DFT results

According to r²SCAN, a Zn atom (bonded to 4 O; 3.78 Å from the defect) at an O vacancy (charge +2; the missing O was bonded to 1 Ga and 3 Zn; nearest metals Zn at 2.1 Å, Zn at 2.6 Å, Zn at 2.7 Å, Ga at 2.9 Å and In at 3.5 Å) in InGaZnO4 in the amorphous phase (remark: such values missed their lab check; a learned potential made the glass) has a ⁶⁷Zn quadrupole coupling constant (C_Q) of 30.7 MHz and a quadrupole asymmetry parameter η of 0.40.
At the r2SCAN with semicore states level, a Zn atom (bonded to 4 O at 1.92 to 1.99 Å) in a-In–Ga–Zn–O with cation ratio In:Ga:Zn = 2:1:1 (quenched structure 4, no defects) (remark: such values missed their lab check; a learned potential made the glass) shows a ⁶⁷Zn quadrupole coupling constant (C_Q) of 4.4 MHz.
At the HSE06 on r2SCAN geometries level, a Zn atom (bonded to 4 O; 2.35 Å from the defect) at interstitial H (charge +1; as a hydroxyl; nearest metals Zn at 2.3 Å, Zn at 2.3 Å, Zn at 2.5 Å, In at 2.6 Å and In at 2.7 Å) in a-In–Ga–Zn–O with cation ratio In:Ga:Zn = 3:1:2 (remark: such values missed their lab check; a learned potential made the glass; the sign means little, as η is near 1) shows a ⁶⁷Zn quadrupole coupling constant (C_Q) of -24.3 MHz.
At the LAK on r2SCAN geometries level, a Zn atom (bonded to 5 O; 3.98 Å from the defect) at an O vacancy holding one H (charge +1; as H on metal; the missing O was bonded to 1 In and 4 Zn; nearest metals Zn at 1.8 Å, Zn at 2.2 Å, In at 2.2 Å, Zn at 2.6 Å and Zn at 2.7 Å) in amorphous In-Zn oxide (In:Zn = 1:5) (remark: such values missed their lab check; a learned potential made the glass) shows a ⁶⁷Zn quadrupole coupling constant (C_Q) of 11.8 MHz.
At the LAK on r2SCAN geometries level, a Zn atom (bonded to 5 O; 3.90 Å from the defect) at an O vacancy holding two H (charge 0; as two H on metals; the missing O was bonded to 2 In and 1 Ga; nearest metals In at 1.8 Å, Ga at 1.8 Å, In at 2.3 Å, Ga at 3.1 Å and Ga at 3.2 Å) in a-In–Ga–Zn–O with cation ratio In:Ga:Zn = 1:3:2 (remark: such values missed their lab check; a learned potential made the glass) shows a ⁶⁷Zn quadrupole coupling constant (C_Q) of -14.0 MHz.
According to LAK on r2SCAN geometries, a Zn atom (bonded to 4 O at 1.95 to 2.15 Å) in amorphous In-Ga-Zn oxide (In:Ga:Zn = 3:1:1) (defect-free, quenched sample 4) (remark: such values missed their lab check; a learned potential made the glass) has a ⁶⁷Zn quadrupole coupling constant (C_Q) of 27.3 MHz.
According to LAK on r2SCAN geometries, a Zn atom (bonded to 4 O at 1.96 to 2.06 Å) in a-In–Ga–Zn–O with cation ratio In:Ga:Zn = 1:1:4 (quenched structure 4, no defects) (remark: such values missed their lab check; a learned potential made the glass) has a ⁶⁷Zn quadrupole coupling constant (C_Q) of 23.1 MHz.
According to r²SCAN, a Zn atom (with a share of the trapped electrons; neighbours O at 1.95, 2.12 and 2.29 Å; nearest metal Zn at 2.50 Å; 2.57 Å from the defect) at interstitial H (charge -1; as a hydroxyl; nearest metals Ga at 2.4 Å, Zn at 2.6 Å, Zn at 2.6 Å, In at 2.8 Å and Ga at 2.9 Å) in a-In–Ga–Zn–O with cation ratio In:Ga:Zn = 2:2:1 (remark: such values missed their lab check; a learned potential made the glass; it may ionize in a larger cell; metals trap two of the electrons, and in HSE06 such forms are almost never as stable as charge +1) has a ⁶⁷Zn quadrupole coupling constant (C_Q) of -28.1 MHz and a quadrupole asymmetry parameter η of 0.66.